Calculated properties

NiCdF6 [R-3], neutral Ni interstitial, 32-atom cell by GGA-PBEsol → total spin moment ms of the cell 4.002 μ_B, max. atomic spin moment ms 1.535 μ_B
nickel monoxide [R-3m, rhombohedral], rhenium at the nickel position, on 1 of 14 sublattice sites by MGGAC (remark: doubtful: the run may have ended in a false, metastable or unconverged electronic or spin state) → total spin moment ms of the cell 0.206 μ_B